{"formula": "reaction 7/12 TaSi2(s) + SiH3N(CH3)2(g) → 1/4 Si3N4(s) + 17/12 SiC(s) + 7/12 TaC(s) + 9/2 H2(g)", "xc": "optB88-vdW//rev-vdW-DF2", "remark": "not checked against measurements", "electronic energy of reaction [eV]": -2.08, "reaction free energy at 200 °C with each gas at 1 bar [eV]": -4.36, "reaction free energy at 300 °C with each gas at 1 bar [eV]": -4.69, "reaction free energy at 400 °C with each gas at 1 bar [eV]": -5.03}
{"formula": "the reaction Ti(N(CH3)2)2Cl2(g) + 3/2 [AlI3]2(g) + 7/2 H2(g) → TiAl(s) + 2 AlCl(g) + 2 CH3NCH2(g) + 9 HI(g)", "xc": "rev-vdW-DF2", "remark": "this method missed its lab check, putting depositions too far uphill", "electronic energy of reaction [eV]": 15.78, "reaction free energy at 200 °C with each gas at 1 bar [eV]": 10.10, "reaction free energy at 300 °C with each gas at 1 bar [eV]": 9.07, "reaction free energy at 400 °C with each gas at 1 bar [eV]": 8.06}
{"formula": "the reaction MoH2Cp2(g) + 5/6 (CH3)3CNH2(g) → Mo(s) + 7/3 cyclo[CH2CH2CH2CHCH](g) + 5/6 CH3CN(g)", "xc": "optB88-vdW//rev-vdW-DF2", "remark": "this method missed its lab check, putting depositions too far uphill", "electronic energy of reaction [eV]": 0.00, "reaction free energy at 200 °C with each gas at 1 bar [eV]": -1.05, "reaction free energy at 300 °C with each gas at 1 bar [eV]": -1.28, "reaction free energy at 400 °C with each gas at 1 bar [eV]": -1.50}
{"formula": "reaction Rh(acac)(cod)(g) + 3/4 AlH3(N(CH3)3)(g) → Rh(s) + 3/4 AlH3(g) + CH2CO(g) + 23/4 C2H4(g) + 3/4 HCN(g) + CO(g)", "case": "acac: acetylacetonate, cod: 1,5-cyclooctadiene", "xc": "rev-vdW-DF2", "remark": "this method missed its lab check, putting depositions too far uphill", "electronic energy of reaction [eV]": 8.10, "reaction free energy at 200 °C with each gas at 1 bar [eV]": 1.19, "reaction free energy at 300 °C with each gas at 1 bar [eV]": -0.09, "reaction free energy at 400 °C with each gas at 1 bar [eV]": -1.36}
{"formula": "reaction 3 [Al(N(CH3)2)3]2(g) + Ru(CO)5(g) → RuAl6(s) + 9 HN(CH3)2(g) + 9 CH3NCH2(g) + 5 CO(g)", "xc": "RPBE//rev-vdW-DF2", "remark": "this method missed its lab check, putting depositions too far uphill", "electronic energy of reaction [eV]": 14.37, "reaction free energy at 200 °C with each gas at 1 bar [eV]": -1.90, "reaction free energy at 300 °C with each gas at 1 bar [eV]": -5.01, "reaction free energy at 400 °C with each gas at 1 bar [eV]": -8.09}
{"formula": "reaction 1/2 [IrCl3]2(g) + 1/2 SiH4(g) → Ir(s) + 1/2 SiHCl3(g) + 3/2 HCl(g)", "xc": "rev-vdW-DF2", "remark": "this method missed its lab check, putting depositions too far uphill", "electronic energy of reaction [eV]": -3.12, "reaction free energy at 200 °C with each gas at 1 bar [eV]": -3.74, "reaction free energy at 300 °C with each gas at 1 bar [eV]": -3.86, "reaction free energy at 400 °C with each gas at 1 bar [eV]": -3.98}
{"formula": "reaction 4/3 CoAl(s) + CoCp(CO)2(g) → 2/3 Al2O3(s) + 7/3 Co(s) + 23/4 C(s) + 5/4 CH4(g)", "xc": "RPBE//rev-vdW-DF2", "remark": "this method missed its lab check, putting depositions too far uphill", "electronic energy of reaction [eV]": -6.09, "reaction free energy at 200 °C with each gas at 1 bar [eV]": -5.61, "reaction free energy at 300 °C with each gas at 1 bar [eV]": -5.51, "reaction free energy at 400 °C with each gas at 1 bar [eV]": -5.40}
{"formula": "reaction 1/2 [RuF5]2(g) + 5/3 SiH3CH3(g) → Ru(s) + 5/3 SiF3CH3(g) + 5/2 H2(g)", "xc": "RPBE//rev-vdW-DF2", "remark": "this method missed its lab check, putting depositions too far uphill", "electronic energy of reaction [eV]": -9.70, "reaction free energy at 200 °C with each gas at 1 bar [eV]": -10.84, "reaction free energy at 300 °C with each gas at 1 bar [eV]": -11.06, "reaction free energy at 400 °C with each gas at 1 bar [eV]": -11.28}
{"formula": "reaction Co(tmeda)Cl2(g) + H2(g) → Co(s) + tmeda(g) + 2 HCl(g)", "case": "tmeda: tetramethylethylenediamine", "xc": "r²SCAN+rVV10//rev-vdW-DF2", "remark": "this method missed its lab check, putting depositions too far uphill", "electronic energy of reaction [eV]": 1.48, "reaction free energy at 200 °C with each gas at 1 bar [eV]": 0.70, "reaction free energy at 300 °C with each gas at 1 bar [eV]": 0.55, "reaction free energy at 400 °C with each gas at 1 bar [eV]": 0.41}
{"formula": "reaction 1/2 [Cu(Me-amd)]2(g) + [AlI3]2(g) + 5/2 H2(g) → CuAl2(s) + CH3CHNCH3(g) + HCN(g) + 6 HI(g)", "case": "Me-amd: N,N'-dimethylacetamidinate", "xc": "optB88-vdW//rev-vdW-DF2", "remark": "this method missed its lab check, putting depositions too far uphill", "electronic energy of reaction [eV]": 7.83, "reaction free energy at 200 °C with each gas at 1 bar [eV]": 4.41, "reaction free energy at 300 °C with each gas at 1 bar [eV]": 3.80, "reaction free energy at 400 °C with each gas at 1 bar [eV]": 3.19}
{"formula": "reaction NiCp(NO)(g) + 2/3 Si3H8(g) → NiSi2(s) + CpH(g) + 13/6 H2(g) + NO(g)", "xc": "optB88-vdW//rev-vdW-DF2", "remark": "this method missed its lab check, putting depositions too far uphill", "electronic energy of reaction [eV]": -0.30, "reaction free energy at 200 °C with each gas at 1 bar [eV]": -1.72, "reaction free energy at 300 °C with each gas at 1 bar [eV]": -1.99, "reaction free energy at 400 °C with each gas at 1 bar [eV]": -2.26}
{"formula": "reaction 13/3 AlH3(N(CH3)3)(g) + TiI4(g) → Al3Ti(s) + 4/3 AlI3(g) + 13/3 N(CH3)3(g) + 13/2 H2(g)", "xc": "rev-vdW-DF2", "remark": "this method missed its lab check, putting depositions too far uphill", "electronic energy of reaction [eV]": -0.66, "reaction free energy at 200 °C with each gas at 1 bar [eV]": -4.78, "reaction free energy at 300 °C with each gas at 1 bar [eV]": -5.57, "reaction free energy at 400 °C with each gas at 1 bar [eV]": -6.38}
{"formula": "the reaction Ti(C6H6)2(g) + 3 SiH3Cl(g) → TiSi2(s) + 2 C6H6(g) + SiHCl3(g) + 4 H2(g)", "xc": "RPBE//rev-vdW-DF2", "remark": "this method missed its lab check, putting depositions too far uphill", "electronic energy of reaction [eV]": -2.11, "reaction free energy at 200 °C with each gas at 1 bar [eV]": -3.67, "reaction free energy at 300 °C with each gas at 1 bar [eV]": -3.97, "reaction free energy at 400 °C with each gas at 1 bar [eV]": -4.28}
{"formula": "reaction Mo(N(CH3)2)4(g) + 2 SiH3N(CH3)2(g) → MoSi2(s) + 6 HN(CH3)2(g)", "xc": "optB88-vdW//rev-vdW-DF2", "remark": "this method missed its lab check, putting depositions too far uphill", "electronic energy of reaction [eV]": -2.09, "reaction free energy at 200 °C with each gas at 1 bar [eV]": -3.60, "reaction free energy at 300 °C with each gas at 1 bar [eV]": -4.00, "reaction free energy at 400 °C with each gas at 1 bar [eV]": -4.39}
{"formula": "the reaction 22 Mo(s) + MoO2(acac)2(g) → 10 Mo2C(s) + 3 MoO2(s) + 7 H2(g)", "case": "acac: acetylacetonate", "xc": "r²SCAN+rVV10//rev-vdW-DF2", "remark": "this method missed its lab check, putting depositions too far uphill", "electronic energy of reaction [eV]": -9.15, "reaction free energy at 200 °C with each gas at 1 bar [eV]": -13.51, "reaction free energy at 300 °C with each gas at 1 bar [eV]": -14.02, "reaction free energy at 400 °C with each gas at 1 bar [eV]": -14.58}
{"formula": "reaction Co(CH2CHCH2)(CO)3(g) + Si2H6(g) → CoSi2(s) + CH3CHCH2(g) + 3 CO(g) + 5/2 H2(g)", "xc": "r²SCAN+rVV10//rev-vdW-DF2", "remark": "this method missed its lab check, putting depositions too far uphill", "electronic energy of reaction [eV]": 0.21, "reaction free energy at 200 °C with each gas at 1 bar [eV]": -2.67, "reaction free energy at 300 °C with each gas at 1 bar [eV]": -3.23, "reaction free energy at 400 °C with each gas at 1 bar [eV]": -3.78}
{"formula": "reaction 2 Ru(C6H6)(chd)(g) + 3 SiH4(g) → Ru2Si3(s) + 2 C6H6(g) + 6 C2H2(g) + 8 H2(g)", "case": "chd: 1,3-cyclohexadiene", "xc": "rev-vdW-DF2", "remark": "this method missed its lab check, putting depositions too far uphill", "electronic energy of reaction [eV]": 8.62, "reaction free energy at 200 °C with each gas at 1 bar [eV]": 0.00, "reaction free energy at 300 °C with each gas at 1 bar [eV]": -1.56, "reaction free energy at 400 °C with each gas at 1 bar [eV]": -3.14}
{"formula": "reaction 11/3 TiSi2(s) + Ti(N(CH3)2)4(g) → 22/3 SiC(s) + 2/3 TiC(s) + 4 TiN(s) + 12 H2(g)", "xc": "optB88-vdW//rev-vdW-DF2", "remark": "this method missed its lab check, putting depositions too far uphill", "electronic energy of reaction [eV]": -10.24, "reaction free energy at 200 °C with each gas at 1 bar [eV]": -18.06, "reaction free energy at 300 °C with each gas at 1 bar [eV]": -19.14, "reaction free energy at 400 °C with each gas at 1 bar [eV]": -20.25}
{"formula": "the reaction RhH(CO)4(g) → Rh(s) + 7/4 C(s) + 2 CO2(g) + 1/4 CH4(g)", "xc": "RPBE//rev-vdW-DF2", "remark": "this method missed its lab check, putting depositions too far uphill", "electronic energy of reaction [eV]": -2.39, "reaction free energy at 200 °C with each gas at 1 bar [eV]": -2.58, "reaction free energy at 300 °C with each gas at 1 bar [eV]": -2.64, "reaction free energy at 400 °C with each gas at 1 bar [eV]": -2.70}
{"formula": "reaction PtF6(g) + 3 SiH3CH3(g) → PtSi(s) + 2 SiF3CH3(g) + 9/2 H2(g) + CH3(g)", "xc": "r²SCAN+rVV10//rev-vdW-DF2", "remark": "this method missed its lab check, putting depositions too far uphill", "electronic energy of reaction [eV]": -16.99, "reaction free energy at 200 °C with each gas at 1 bar [eV]": -19.02, "reaction free energy at 300 °C with each gas at 1 bar [eV]": -19.40, "reaction free energy at 400 °C with each gas at 1 bar [eV]": -19.78}
{"formula": "reaction 3 Mo(CO)6(g) + SiH3N(CH3)2(g) → Mo3Si(s) + CH3NCH2(g) + 18 CO(g) + 2 H2(g)", "xc": "RPBE//rev-vdW-DF2", "remark": "this method missed its lab check, putting depositions too far uphill", "electronic energy of reaction [eV]": 13.58, "reaction free energy at 200 °C with each gas at 1 bar [eV]": 0.96, "reaction free energy at 300 °C with each gas at 1 bar [eV]": -1.41, "reaction free energy at 400 °C with each gas at 1 bar [eV]": -3.76}
{"formula": "reaction 2 Rh(acac)3(g) + 9 Al(CH3)3(g) → Rh2Al9(s) + 6 CH3CHCH2(g) + 6 C2H4(g) + 15/2 C2H2(g) + 12 CO(g) + 24 H2(g)", "case": "acac: acetylacetonate", "xc": "RPBE//rev-vdW-DF2", "remark": "this method missed its lab check, putting depositions too far uphill", "electronic energy of reaction [eV]": 35.77, "reaction free energy at 200 °C with each gas at 1 bar [eV]": 2.45, "reaction free energy at 300 °C with each gas at 1 bar [eV]": -3.30, "reaction free energy at 400 °C with each gas at 1 bar [eV]": -9.05}
{"formula": "reaction 4/3 CoAl(s) + [CoCl2]2(g) → 4/3 AlCl3(s) + 10/3 Co(s)", "xc": "rev-vdW-DF2", "remark": "this method missed its lab check, putting depositions too far uphill", "electronic energy of reaction [eV]": -5.51, "reaction free energy at 200 °C with each gas at 1 bar [eV]": -4.16, "reaction free energy at 300 °C with each gas at 1 bar [eV]": -3.89, "reaction free energy at 400 °C with each gas at 1 bar [eV]": -3.63}
{"formula": "gas-to-solid reaction forming one NbSi2(s) from NbCl5(g) and 13/4 SiH4(g), with 5/4 SiCl4(g) and 13/2 H2(g) as by-products", "xc": "RPBE//rev-vdW-DF2", "remark": "this method missed its lab check, putting depositions too far uphill", "electronic energy of reaction [eV]": -1.74, "reaction free energy at 200 °C with each gas at 1 bar [eV]": -3.47, "reaction free energy at 300 °C with each gas at 1 bar [eV]": -3.78, "reaction free energy at 400 °C with each gas at 1 bar [eV]": -4.12}